Computed values

With HSE06, we obtain for vanadium incorporated on the W sublattice (site 2 of 4) in trigonal ordered WS$_{1.5}$Se$_{0.5}$ [P3m1] (25% V) a theoretical energy gap between occupied and unoccupied states of 0.000 eV, a total magnetic moment per cell of 0.965 μ_B and a maximum spin magnetic moment on a single atom of 1.134 μ_B. Calculations on the (001) surface of MgO [Fm-3m] (10.5 Å film) with LDA yield an EA of 1.31 eV. As measured, MgO (Fm-3m) has an electron affinity of 0.85 eV.